Simulation summary

Crystal; Space group; System; Method; Result
La6UO12; R-3; -; hybrid DFT (HSE06); "theoretical direct band gap 3.98 eV; density ρ 6.68 g cm⁻³; formation energy with respect to competing phases -68 meV atom⁻¹"
zinc selenide ZnSe2; P-421m; -; hybrid DFT (HSE06); theoretical band gap 1.93 eV
potassium copper niobium sulfide KCu2NbS4; Ama2; carriers: both; hybrid DFT (HSE06); "minimum eigenvalue of the electron effective mass tensor at the HSE06 level 1.34 m0; HSE06 electron effective mass along the heaviest direction 33.16 m0; assured m*_DOS,e (HSE06) 3.25 m0; HSE06 Fermi surface complexity factor for electrons 2.9; assured HSE06 conduction-band complexity factor 2.3; minimum same-k energy spacing from the lowest conduction band to the next near the conduction band minimum in HSE06 0.01 eV"
strontium calcium hafnium oxide SrCa3Hf4O12; Pm; (1 0 1)-oriented surface; DFT (r2SCAN); surface energy per unit area 1.38 J/m2